DFT results

V2Pt [I4/mmm], (001) surface, 11.8 Å film by GGA-PBEsol => surface energy 3.49 J m-2
Co3Pd [I4/mmm, No. 139], copper incorporated on the cobalt sublattice (Cu_{Co}) (site 2 of 2), 4.17% Cu-doped by GGA-PBEsol => DOS near EF (about ±0.4 eV) 1.053 states/eV per atom, spin polarization near EF -68.82 %, total magnetic moment per cell 42.48 μB, highest spin moment of any atom 1.803 μB